| Crystal | Symmetry | Case | Method | Remark | Result |
|---|---|---|---|---|---|
| parallel bilayer of GaSe-type AlS on HfS2 in AbC CaaC stacking | - | site letters run upward, cations lowercase and anions uppercase, layers constrained to equal in-plane lattice constants | r²SCAN+rVV10 | not checked against measurements | energy relative to AbC AbbA stacking 64.42 meV per unit cell; perpendicular distance between facing atomic planes of neighbouring layers 3.693 Å; potential step (top vacuum minus bottom vacuum) 105.0 mV |
| Ga_Si near the a-SiO2/a-InGaZnO4 interface | - | at a depth of 1.3 Å in amorphous SiO2 from interface 1, 4-fold coordinated by O | HSE | one site in one model; involves a charge at which the stack's own anions bond to each other; this method missed its lab check | defect effective U parameter centered on charge state 0 -0.40 eV |
| bare r-GeO2(110) (r = rutile) | - | reaction Ge(HCOO)4* + 4 H* (on O) → Ge vacancy holding 4 H + Ge(HCOO)4(g) at a top Ge atom (originally bonded to 5 O), A = 1.43 nm² per surface cell | HSE06-D3(BJ)//r²SCAN+rVV10 | not checked against measurements; a state may be metastable; sensitive to the slab's thickness | desorption energy of the etching product 2.63 eV |
| reaction Ir(cod)(Cp)* → Ir(Cp)* + cod* on Ir(100) | - | cod: 1,5-cyclooctadiene | harmonic transition-state theory on r²SCAN+rVV10//rev-vdW-DF2 | the same calculation in rev-vdW-DF2 missed its lab check on barriers; only an estimate, as no saddle converged | log10 of the forward rate constant in s⁻¹ at 200 °C -20.6; log10 of the forward rate constant in s⁻¹ at 300 °C -14.8; log10 of the forward rate constant in s⁻¹ at 400 °C -10.7; log10(k_rev/s⁻¹) at 300 °C, per site at unit coverages -46.5; log10 of the reactive sticking coefficient at 300 °C -13.2 |
| arsenic vacancy (V_As) close to the interface of gallium-terminated GaAs(001) with Al2O3 | - | depth 1.7 Å in GaAs from interface 1, upper cation-terminated GaAs(001)/Al2O3 interface | HSE | one site in one model; a metastable level; includes a wider rearrangement of the stack; this method missed its lab check | +3/+2 CTL relative to the GaAs VBM 0.23 eV; +1/0 CTL relative to the GaAs VBM 0.92 eV; 0/-1 CTL relative to the GaAs VBM 0.91 eV |
| (101) surface of α-cristobalite SiO2 with 4.9 Q³ silanols/nm² | - | band of the O-H stretch of hydrogen-bonded OH bonded to Si (one mode per cell) at the reacting site before the step O-Hf(OMe)3* + H2S → O-Hf(OMe)2(SH)* + MeOH (earlier: Hf(OMe)4 monomer binds at O-H and loses OMe as MeOH), A_cell = 1.6 nm² | GGA-PBEsol | not checked against measurements; rough, from few k-points | integrated IR absorption intensity per cell, summed over both in-plane polarisations 1300 km/mol |
| cleavage of chlorine from surface-bound Al(C2H5)2Cl, with Al(C2H5)2 and Cl both staying adsorbed, on Ni2Al3(10-11) terminated by aluminum | - | - | optB88-vdW//rev-vdW-DF2 | this method puts whole depositions too far uphill | reaction energy with each species adsorbed separately -0.05 eV |
| C dangling bond (backed by three Si, a C adatom over a second-layer C) near the interface of SiO2 on the polar faces of 4H-SiC (model 2) | - | 0.5 Å into the amorphous SiO2 from interface 1, the Si face, (0001), of 4H-SiC against SiO2, total charge 0, reaction: C• + H2 → C-H + H | r²SCAN+rVV10 + transition-state theory with a kT/h prefactor | one path at one site in one model; the released atom ends up bonded, not free; the same calculation in HSE06 missed its lab check | base-10 logarithm of the zero-point-corrected forward rate in s⁻¹ at 125 °C 11.0; base-10 logarithm of the zero-point-corrected forward rate in s⁻¹ at 400 °C 12.0; zero-point-corrected log10 of the reverse reaction rate in s⁻¹ at 125 °C -21.2; zero-point-corrected log10 of the reverse reaction rate in s⁻¹ at 400 °C -7.0 |
| wurtzite AlN | - | Na(Al) center, charge +1, spin 3/2, about C3v symmetry, nucleus: N with 4 Al at 1.88 to 1.90 Å, 5.12 Å from the atom with the most spin, mean of 3 alike | r²SCAN on HSE06 geometries | - | ¹⁴N quadrupole coupling constant e²qQ/h 0.08 MHz; site spin magnetisation (Voronoi-cell integration) 0.026 electrons |
| bilayer of α-In2Se3-type Ga2Te3 (fourfold side down) on α-In2Se3-type Ga2Te3 (fourfold side up) midway between AcBbA BcCaB and AcBbA CaAbC stacking | - | bottom-up stacking notation, uppercase anions | optB86b-vdW | not checked against measurements; rough, as the gap is nearly or fully closed; a layer's own planes slip at some shifts, so it may keep its form only by symmetry; sensitive to the choice of valence shells | energy referenced to the AcBbA BcCaB stacking sequence 21.74 meV per unit cell; perpendicular distance between facing atomic planes of neighbouring layers 3.545 Å |
| gas-phase ligand exchange TiCpCl3 + Zn(C2H5)2 → Ti(C2H5)CpCl2 + Zn(C2H5)Cl | - | - | ωB97M-V on a saddle from the learned potential OrbMol-v2 | not checked against measurements; DFT didn't confirm this saddle | electronic energy of the singlet transition state relative to the separated reactants 25.7 kJ mol⁻¹ |
| non-crystalline HfO2 carrying 6.7 OH per nm² of surface | - | Hf atom (in C6H16HfN2; bonded to 2 N, and to 3 O of the surface) of the adsorbed product of the step O-H* + O-Hf(NEtMe)3* → (O)2Hf(NEtMe)2* + HNEtMe (earlier: Hf(NEtMe)4 binds at O-H and loses NEtMe as HNEtMe), surface concentration Γ = 0.84 nm⁻² | PBEsol ΔSCF on r²SCAN+rVV10 geometries | not checked against measurements; one small patch, and a learned potential made the glass; the product may have lower forms; less sure for a transition metal in a compound | Hf 4f7/2 binding energy shift relative to Hf bonded to 4 N in gas-phase Hf(NEtMe)4 -0.03 eV |
| zinc-blende GaAs | - | As(i) center, total magnetic moment 0 μB for q = +1 and 1 μB for q = 0, metastable configuration at q = +1 | r²SCAN | such values missed their lab check | E_rel (q = +1, from the q = 0 geometry) 0.14 eV; Huang–Rhys factor S for relaxation in charge state +1 from the geometry of charge state 0 10; effective vibrational energy ħΩ of the charge +1 state along the +1/0 configuration coordinate 13 meV; E_rel (q = 0, from the q = +1 geometry) 0.16 eV; Huang–Rhys factor S for relaxation in charge state 0 from the geometry of charge state +1 11; effective vibrational energy ħΩ of the charge 0 state along the +1/0 configuration coordinate 14 meV |
| free pair of neutral lanthanum and rhenium atoms | - | lowest electronic state obtained, classical binary collision, repulsive part of the potential only, lanthanum on rhenium at rest, incident energy in the lab frame | scalar-relativistic r²SCAN | not checked against measurements | Sn at 175 eV 459 eV Å²; Sn at 524 eV 944 eV Å²; Sn at 1746 eV 1870 eV Å²; Sn at 5238 eV 3180 eV Å² |
| N2O(ads) → NO(ads) + N(ads) on Ru(0001) at a C2H5 precoverage of 4.9 nm⁻² | - | lateral cell area: 1.02 nm² | RPBE//rev-vdW-DF2 | the layer has a lower arrangement that the search missed; the layer rearranges into a higher form than its reference, and a lower one may exist; the search may have missed a lower arrangement of the layer; any barrier to entering the layer is left out | ETS − E(gas-phase reactant) 0.27 eV |
| monoclinic ZrO2 | P21/c, #14 | (Ti(Zr) + V(O)) complex, charge +1, spin 1/2, on the O site with 3 Zr at a mean 2.09 Å, about C1 symmetry, nucleus: Zr with 6 O at 2.00 to 2.25 Å, 3.59 Å from the atom with the most spin | DD-PBE0 on HSE06 geometries | hardly checked against measurements for such a metal; the isotropic part lacks core polarization | anisotropic component (A∥ − A_iso)/2 of the ⁹¹Zr hyperfine tensor -1.03 MHz |
| hydrogen-passivated Si0.5Ge0.5(100)-2×1 surface with a single H bonded to every dimer atom | - | etch step (*Ge)2(*SiH)Ge• + HBr(g) → (*Ge)2(*SiH)GeBr + H(g) (the dangling bond taking Br from HBr), 1.22 nm² slab model | HSE06-D3(BJ)//r²SCAN+rVV10 | this method missed its lab check on barriers; a lower path may exist; no saddle was found; one random arrangement of the alloy; semilocal DFT tends to lower or remove radicals' barriers | Ea (from the adsorbed state) 0.80 eV |
| Co | Fm-3m, #225 | P bound to a monovacancy, FM, P coordinated by 12 Co | RPBE | not checked against measurements | Eb of interstitial P to the vacancy (no ZPE, Eb > 0 for attraction) 3.48 eV; binding energy Eb between the vacancy and the P interstitial (zero-point vibrations included, positive if binding is favourable) 3.53 eV |
| Mo(acetylacetonato)3 on (110)-oriented Mo with predeposited Al at an areal density of 14.3 atoms/nm² | - | 1.75 nm² cell, acac: acetylacetonate | rev-vdW-DF2 | this method missed its lab check on clean surfaces | surface binding energy of the adsorbate, Eb (negative if bound) -0.68 eV |
| gaseous MoH2(cyclo[C(CH2CH2)CHCHCHCH])(EtCp) | - | - | ωB97X-D3(BJ) | - | dipole moment 1.73 D |
| gas-phase oxidative addition Cu(hfac) + SiH2Cl2 → CuH(SiHCl2)(hfac) | - | hfac: hexafluoroacetylacetonate | PW6B95-D3(BJ) on a saddle from the learned potential OrbMol-v2 | not checked against measurements; DFT didn't confirm this saddle | electronic energy of the transition state for step 2 of 2 with respect to the separated reactants, triplet pathway 200.3 kJ mol⁻¹ |
| GaN(10-10) with one OH on each top Ga and one H on each top N, after adsorption of 4.1 HCl per nm² | - | A = 0.99 nm² per surface cell | r²SCAN+rVV10 | a rebuilt layer, which a real surface needn't reach | average Bader charge on added H atoms coordinated to 1 N 0.42 e; average H–N bond length of added H bonded to 1 N 1.023 Å |
| indium zinc oxide (amorphous, 2 In per 1 Zn) | - | O atom (neighbours In at 2.04 Å (which has 5 O), In at 2.12 Å (6 O), In at 2.30 Å (6 O), In at 2.42 Å (6 O)), defect-free, melt-quenched sample 2, broadened by 1 eV, energy scale aligned to the experimental peak of ZnO | LAK with a full core hole on r²SCAN geometries | not checked against measurements; a learned potential made the glass | O K-edge XAS peak cross-section (1st of 3 peaks) 0.84 Mb; O K-edge absorption cross section at the 2nd of 3 peaks 0.62 Mb; O K-edge NEXAFS cross section at the 3rd of 3 maxima 0.81 Mb |
| Mo(111)/wz-Al0.86B0.14N(0001)/Mo(111) heterostructure under short-circuit conditions | - | 8 cation planes thick, ordered alloy with zigzag chains of the rarer cation, bcc Mo strained to fit the film, abrupt single-domain model, at the interface that the polarization points away from | r²SCAN+rVV10 | not checked against measurements | interplanar distance from the film's interfacial cation layer to the nearest electrode plane 2.26 Å; buckling of the interfacial electrode plane 0.23 Å; Bader charge per unit area of the electrode half nearer the interface 3.83 e/nm²; average net Bader charge of the outermost N in the film -2.14 e; height of the film's outermost N atom relative to its last cation plane 0.71 Å |
| first transition state in the aqueous oxidation of the Si-Si bond of SiH2F-SiH3 (a cluster model of silicon) by H2O2 with NH3 | - | 3 further explicit waters, etchant at 1 mol/L, its parts already together, multistep oxidation; at this point: Si-O forms and 2 H transfers | B3LYP-D4/C-PCM | - | r(Si–Si_leaving) 2.357 Å; abs(ν_imag) 988 1/cm; Si···O distance for the bond being formed 2.118 Å; angle between the incoming and leaving groups at the reaction center 85 ° |
| rhombohedral BaTiO3 | - | Rh(Ba) center | G0W0@r²SCAN + r²SCAN relaxation energies | less sure for a partly filled d or f shell; the host's gap is unsure; not converged with the cell's size; not checked against measurements | (+1/+2) double donor level above the valence band 0.89 eV |
| GaInO4Zn | #10 | substitutional Tc impurity at the Ga site, Ga and Zn ordered in rows, charge +1, spin 3/2, about Cs symmetry, nucleus: O with 1 Ga at 1.87 Å, 1 Tc at 1.96 Å and 1 Zn at 2.05 Å, 1.96 Å from the atom with the most spin, mean of 2 alike | r²SCAN on HSE06 geometries | - | e²qQ/h for ¹⁷O 4.94 MHz; site spin magnetisation (Voronoi-cell integration) 0.138 electrons |
| In on Al's site near the interface of amorphous Al2O3 on amorphous InGa3Zn2O8 | - | 0.1 Å into the amorphous InGa3Zn2O8 from interface 1, at a site bonded to 5 O | HSE | one site in one model | net spin moment of the cell at charge 0 0.00 μB; shortest interatomic distance from the In atom to a bonded neighbour, O, charge state 0 2.004 Å; IAO charge on the indium atom (q = 0) 1.26 e |
| single Cd atom on unsupported 1H-phase WS2 monolayer with a W vacancy and three of the S atoms bonded to it also missing, cut from the upper face | - | adsorbed from above | r²SCAN+rVV10 | - | Bader charge on the Cd atom 0.49 e; Hirshfeld magnetic moment of Cd 0.00 μB; total spin magnetic moment 0.0 μB; minimum Cd–S distance 2.47 Å; minimum Cd–W distance 2.78 Å |
| bixbyite In2O3 | Ia-3 | Al on In's site next to Mo on In's site, charge +1, spin 1, on the In site with 6 O at a mean 2.18 Å and the In site with 6 O at a mean 2.19 Å, about C1 symmetry, nucleus: In with 6 O at 2.12 to 2.26 Å, 3.3 Å from the atom with the most spin | HSE | the isotropic part lacks core polarization | ¹¹⁵In isotropic hyperfine constant 112 MHz; anisotropic ¹¹⁵In hyperfine interaction constant b (A∥ = a + 2b) 1.76 MHz |
| reaction C2H4* → 2 CH2* on Al/Cu-terminated η2-CuAl(001) (axes b < c < a) | - | - | r²SCAN+rVV10//rev-vdW-DF2 | the same calculation in rev-vdW-DF2 missed its lab check; a much lower path may exist | activation energy from the adsorbed reactant 2.27 eV; ETS − E(gas-phase reactant) 0.89 eV |
| Mn at the coincidence interface of Ru(0001) with Ti(0001) | - | most stable site, one solute atom per 1.01 nm², matched at 16:13 surface cells, rotated by 13.9°, Ti strained by 2.2% and 2.2% | r²SCAN | an idealized interface, with no sites tried inside the Ti | nearest Ru neighbor distance of the Mn solute 2.62 Å; net Bader charge of the Mn solute 0.72 e; Hirshfeld magnetic moment on the Mn solute atom 3.26 μB; atomic volume of the Mn solute (Voronoi) 13.6 Å^3 |